CsBa4Sr2TiRu4O18 (space group P-3m1, trigonal) by hybrid DFT (HSE06) => calculated band gap 0.00 eV
ScTlB (space group R-3m) by DFT (r2SCAN) => calculated band gap 0.00 eV
CuPtS2 (space group Pmmm, orthorhombic) by DFT (r2SCAN) => calculated band gap 0.00 eV
K4CaI6 (space group R-3c, rhombohedral) by DFT (r2SCAN) => calculated band gap 4.41 eV
TmLuCl6 (space group C2, monoclinic) by hybrid DFT (HSE06) (remark: 4f levels left out) => calculated band gap 6.42 eV
Be4TeSe3 (space group Pmm2) by HSE06 with spin-orbit coupling => calculated band gap 2.57 eV
ZnAl4Se3 (space group Pmn21, orthorhombic) by r2SCAN+rVV10 => calculated band gap 0.70 eV
boron trioxide-I by HSEsol => calculated band gap 8.44 eV [lab value: band gap 9.0 eV (α, hexagonal)]